Simulation summary

interstitial Ga atom in the vicinity of the a-Al2O3/a-InGaZn4O7 interface (depth 1.0 Å in amorphous InGaZn4O7 measured from interface 1, bonds to 5 O in the +3 charge state and to 3 O and 1 Zn in the +1 state) was studied in HSE (remark: one site in one model; a metastable level; includes a wider rearrangement of the stack; the defect moves or rebonds away from this site; this method missed its lab check), where its unrelaxed trap level (+1 → +2, initial-state geometry) above the valence band top of amorphous InGaZn4O7 equals 0.79 eV, its E_relax after vertical transition (+1 → +2) equals 1.26 eV and its ΔQ (+2/+1) equals 4.2 amu^½ Å.
Within HSE, interstitial N atom in the vicinity of the a-HfO2/a-InGaZn4O7 interface (0.6 Å into the amorphous HfO2 from interface 2, bonded to 3 O at charge +5, bonded to 1 Hf + 1 In + 1 O + 1 Zn at charge -1) (remark: one site in one model; a metastable level; includes a wider rearrangement of the stack; this method missed its lab check) is found to have an unrelaxed trap level (0 → +1, initial-state geometry) above the valence band top of amorphous InGaZn4O7 of 1.01 eV, an E_relax after vertical transition (0 → +1) of 1.40 eV and a ΔQ (+1/0) of 5.2 amu^½ Å.